Computed values

formula, symmetry, system, theory, electronic DOS in a window of about ±0.4 eV centered on the Fermi energy [states/eV per atom]
CN3Zr4, "P4/mmm, #123", "sulfur atom occupying a carbon lattice site (S_C), 1 in 4", r2SCAN, 0.298